Crystal & System & Theory & Remark & ⟨E⟩ over all O sites minus E of the most stable configuration found, charge state +1 [eV] & Standard deviation of the O-site energies, all sites, +1 charge state [eV] \\
\hline
hydrogen interstitial (H_i) in low-density amorphous InGaZnO$_{4}$, density 4.75 g/cc & simulation cell of 168 atoms, sample ID 8 & r²SCAN & a learned potential made the glass; not checked against measurements & 1.21 & 0.39 \\